bare TiN(100) surface, reaction CH3S* + H2 → MeSH + H* at a full inhibitor layer of methanethiol (bound by MeSH → CH3S* + ½ H2; 6.2 per nm²), 1.78 nm² periodic slab model; r2SCAN+rVV10; Bader charge of the reacting S atom at the transition state -0.36 e
amorphous SiO2 with 4.1×10¹⁴ OH/cm², reaction O-H* + Mn(iPr-amd)2 → O-Mn(iPr-amd)* + HiPr-amd (Mn(iPr-amd)2 = bis(N,N'-diisopropylacetamidinato)manganese) at a full inhibitor layer of (dimethylamino)trimethylsilane (bound by SiMe3(NMe2) + H* → SiC3H9* + C2H7N; 2.8 per nm²), less one molecule per cell,, 1.45 nm² surface unit cell, gas-phase pressure of 10 Pa; transition-state theory on r2SCAN+rVV10 (remark: not checked against measurements; one patch of a glass that a learned potential made; the slab has a lower form; with estimated vibrations); lg(k_rev/s⁻¹), T = 250 °C 4.7; log10 of the fraction of impinging molecules that react at 250 °C -7.3
bare W(110), MoCl5 adsorbed on a full inhibitor layer of imidazole (bound by imidazole → C3H3N2* + ½ H2; 6.1 per nm²), less one molecule per cell,, 1.48 nm² cell, gas at 10 Pa; transition-state theory on rev-vdW-DF2//r2SCAN+rVV10 (remark: not checked against measurements; each molecule is taken to wait as the bound ion; the adsorbed precursor is ionized, so this holds only at about one per cell; the inhibitors move aside, over an unknown barrier; with estimated vibrations); log10 of the equilibrium site occupancy (fraction of sites) by the intact molecule at 400 °C, neglecting reactions 0.0
bare amorphous HfO2, tricarbonyl(trimethylenemethane)ruthenium adsorbed on a full inhibitor layer of butanethiol (bound by BuSH → C4H9S* + H*; 0.8 per nm²), 1.19 nm² cell; optB88-vdW//r2SCAN+rVV10 (remark: not checked against measurements; one patch of a glass that a learned potential made); molecular adsorption energy (negative if bound) -1.22 eV
clean Ru(0001) surface, reaction Ru(tmm)(CO)3 → Ru(tmm)(CO)3* (between the inhibitors; Ru(tmm)(CO)3 = tricarbonyl(trimethylenemethane)ruthenium) at a full inhibitor layer of (dimethylamino)dimethyl(octyl)silane (bound by SiMe2(nOct)(NMe2) → SiC12H28N* + ½ H2; 1.9 per nm²), 1.57 nm² periodic slab model; rev-vdW-DF2//r2SCAN+rVV10 (remark: not checked against measurements); reaction energy to the adsorbed products, relative to the separated reactants -2.29 eV
bare amorphous Al2O3 surface, reaction Ru(PhEt)(Et-chd) → Ru(PhEt)* + Et-chd (Ru(PhEt)(Et-chd) = (1-ethyl-1,4-cyclohexadiene)(ethylbenzene)ruthenium), 1.11 nm² surface unit cell, gas-phase pressure of 10 Pa; transition-state theory on rev-vdW-DF2//r2SCAN+rVV10 (remark: this method missed its lab check on sticking probabilities; a higher saddle may lie on the way; a lower path may exist; crowded by its periodic images; includes a rearrangement of the surface; one patch of a glass that a learned potential made; the saddle may be that of another motion); log₁₀ of the net reaction rate per surface site (s⁻¹) at 150 °C, side reactions ignored -7.9; log₁₀ of the net reaction rate per surface site (s⁻¹) at 250 °C, side reactions ignored -3.6; log₁₀ of the net reaction rate per surface site (s⁻¹) at 350 °C, side reactions ignored -2.4; log₁₀ of the net reaction rate per surface site (s⁻¹) at 450 °C, side reactions ignored -2.0
clean Cu(111) surface, bis(cyclopentadienyl)dimethylhafnium adsorbed on a full inhibitor layer of acetic acid (bound by AcOH → C2H3O2* + ½ H2; 6.7 per nm²), less one molecule per cell,, 1.48 nm² periodic slab model; optB88-vdW//r2SCAN+rVV10 (remark: not checked against measurements); molecular adsorption energy (negative if bound) -0.74 eV
clean Mo(110) surface, reaction [C4H9S]* + InCp → C5H5* + [C4H9S]In (InCp = (cyclopentadienyl)indium) at a full inhibitor layer of butanethiol (bound by BuSH → C4H9S* + ½ H2; 5.9 per nm²), 1.54 nm² surface unit cell, gas-phase pressure of 10 Pa; transition-state theory on optB88-vdW//r2SCAN+rVV10 (remark: not checked against measurements; a higher saddle may lie on the way; an unconfirmed saddle; the separated products may be too high; with estimated vibrations); log₁₀ of the net reaction rate per surface site (s⁻¹) at 150 °C, side reactions ignored -26.1; log₁₀ of the net reaction rate per surface site (s⁻¹) at 250 °C, side reactions ignored -21.2; log₁₀ of the net reaction rate per surface site (s⁻¹) at 350 °C, side reactions ignored -17.8
Si(100)-(2×1), with one NH2 and one H on each dimer, and every NH2 on the same side of the row, reaction N-H* + MoO2Cl2 → N-MoO2Cl* + HCl at a full inhibitor layer of butanethiol (bound by BuSH + NH2* → C4H9S* + NH3; 3.4 per nm²), less one molecule per cell,, 1.18 nm² cell, gas at 10 Pa; transition-state theory on optB88-vdW//r2SCAN+rVV10 (remark: not checked against measurements; an unconfirmed saddle; with estimated vibrations); Arrhenius parameter Ea for the rate constant from the adsorbed state at 400 °C 1.27 eV; log10 of the rate constant from the adsorbed state in s⁻¹ at 400 °C 3.7; log10 of the fraction of impinging molecules that react at 400 °C -4.8
Si0.5Ge0.5(100) with Si-OH and Ge-H on every dimer, zigzagging between the two sides of the row, Mo(CO)6 adsorbed, 1.22 nm² periodic slab model; transition-state theory on ωB97M-V//r2SCAN+rVV10 (remark: not checked against measurements; one random arrangement of the alloy); Arrhenius activation energy for molecular desorption (250 °C) 0.57 eV; decadic logarithm of the molecular desorption rate constant in s⁻¹ at 150 °C 10.1; decadic logarithm of the molecular desorption rate constant in s⁻¹ at 250 °C 11.5; decadic logarithm of the molecular desorption rate constant in s⁻¹ at 350 °C 12.3; decadic logarithm of the molecular desorption rate constant in s⁻¹ at 450 °C 12.9